Computed values

* tin hafnium titanium oxide Sn$_{2}$HfTiO$_{6}$ (space group P4/mmm, no. 123): PBEsol lattice constant a 4.020 Å, lattice constant c 7.951 Å, density 7.233 g/cm³, mean distance to the nearest neighbour 2.126 Å
* tin oxide SnO$_{2}$ (space group P6$_{3}$mc, no. 186), +4.5% (0001) biaxial strain: r²SCAN calculated band gap 1.05 eV [experiment: unstrained SnO2 (P42/mnm): band gap 3.6 eV (bulk)]
* GeSiO$_{4}$ (space group I-4m2, no. 119): LDA electron effective mass 0.41 m_e
* Ba2CoMoO6 (space group Fm-3m, no. 225), external pressure of 5 GPa: HSE03 calculated band gap 0.00 eV
* silver sodium oxide Ag$_{3}$Na$_{5}$O$_{4}$ (space group I4/mmm, no. 139): optB88-vdW electron effective mass 0.67 m_e
* AgAuClBr (space group P3m1): PBEsol density 6.541 g/cm³, mean distance to the nearest neighbour 2.552 Å, lattice constant a 4.368 Å, lattice constant c 6.457 Å, mean distance from the Au site to its 4 nearest neighbours 2.626 Å
* Sc4LiPb (space group P-6m2): SevenNet-0 (machine-learned potential) shear modulus (Hill average) 8.30 GPa, Young's modulus (Hill average) 23.71 GPa, elastic constant C11 72.56 GPa, elastic constant C12 66.73 GPa, elastic constant C13 29.30 GPa, elastic constant C33 98.88 GPa
* K$_{2}$TaSbO$_{6}$ (space group Fm-3m, no. 225): PBE volume 13.0 Å³/atom
* Ba$_{2}$Zn$_{3}$As$_{2}$O$_{2}$ (space group I4/mmm, no. 139), +3% (100) biaxial strain: PBEsol+D3 energy relative to the unstrained cell 13.77 meV/atom, mean in-plane stress, positive in tension 3.744 GPa
* mercury zinc telluride HgZn$_{7}$Te$_{8}$ (space group Pm, no. 6), -1.5% (010) biaxial strain: r²SCAN hole mass (harmonic mean over directions) 0.243 m_e, energy relative to the unstrained cell 4.118 meV/atom, mean in-plane stress, positive in tension -1.449 GPa
* CoAl2 (space group P-3m1), spins alternating (0001) planes: LDA volume 13.0 Å³/atom
* cesium manganese bromide Cs$_{3}$MnBr$_{5}$ (space group I4/mcm, no. 140): r²SCAN largest spin moment on one atom 4.435 μB